Computed values

rev-vdW-DF2 predicts that atomic Cl adsorbed on Al-terminated γ-TiAl(110) precovered with 11.0 Cl per nm² (1.37 nm² cell) (remark: the surface itself rearranges; the layer rearranges into a lower form than its reference; the layer has a lower arrangement that the search missed; may include a further rebuilding of the surface; the layer is metastable) has a nearest-neighbour Cl_ads–Al_surf distance of 2.30 angstrom.

rev-vdW-DF2 gives Zr(CH3)Cp2Cl adsorbed on Al-terminated D023-ZrAl3(110) a nearest-neighbour Cl_ads–Al_surf distance of 2.50 angstrom, a longest zirconium-carbon bond length in the adsorbate of 2.53 angstrom, a r_max(C–C), adsorbate-internal bonds of 1.43 angstrom and a length of the Zr–Cl bond in the adsorbed state of 2.53 angstrom.